crystal; symmetry; case; functional; ionization potential (IP) [eV]
rhombohedral TlLaSSe; R3m; (112̄0) facet, 8.6 Å film; r2SCAN meta-GGA; 4.6